{"compound": "CdTa2O6", "space_group": "Pbcn", "system": "(310) surface", "method": "r2SCAN+rVV10", "γ_surf [J m-2]": 1.3}
{"compound": "(111) PbSn3 surface", "space_group": "#115", "method": "r2SCAN meta-GGA", "γ_surf [J m-2]": 0.5}
{"compound": "AgZn2O(BO3)", "space_group": "P21/c", "system": "(100) surface", "method": "r2SCAN meta-GGA", "γ_surf [J m-2]": 0.6}
{"compound": "(0001) Zr3Tc2Tl surface", "space_group": "#164", "method": "r2SCAN meta-GGA", "γ_surf [J m-2]": 1.5}
{"compound": "BiCo2O6", "space_group": "P-31m", "system": "(11-22) surface", "method": "r2SCAN+rVV10", "γ_surf [J m-2]": 1.2}
{"compound": "(101) Rb2SbBr5 surface", "space_group": "#107", "method": "r2SCAN+rVV10", "γ_surf [J m-2]": 0.1}
{"compound": "(010) τ4-FeAl3Si2 surface", "space_group": "#60", "system": "no spin", "method": "DFT (PBEsol)", "γ_surf [J m-2]": 1.7}
{"compound": "(211) Ba2Ir3O9 surface", "space_group": "#197", "method": "r2SCAN meta-GGA", "γ_surf [J m-2]": 1.2}
{"compound": "PbSc2O2", "space_group": "I4/mmm", "system": "(001) surface", "method": "r2SCAN meta-GGA", "γ_surf [J m-2]": 1.3}
{"compound": "(111) Ti5Ir surface", "space_group": "#65", "method": "r2SCAN meta-GGA", "γ_surf [J m-2]": 2.1}
{"compound": "(310) Th3Ni3Sb4 surface", "space_group": "#220", "system": "no spin", "method": "r2SCAN+rVV10", "remark": "may be polar", "γ_surf [J m-2]": 1.6}
{"compound": "TlAg3Cu4Al8Te16", "space_group": "I-4", "system": "(100) surface", "method": "r2SCAN meta-GGA", "γ_surf [J m-2]": 0.3}
{"compound": "K2SnBi", "space_group": "Pbcm", "system": "(110) surface", "method": "r2SCAN+rVV10", "γ_surf [J m-2]": 0.3}
{"compound": "(001) Tl2PbBi surface", "space_group": "#123", "method": "r2SCAN meta-GGA", "γ_surf [J m-2]": 0.3}
{"compound": "(02-21) MnFe3Si4 surface", "space_group": "#146", "method": "r2SCAN meta-GGA", "γ_surf [J m-2]": 2.0}
{"compound": "(101) Ca3Ta2O8 surface", "space_group": "#88", "method": "r2SCAN meta-GGA", "γ_surf [J m-2]": 1.0}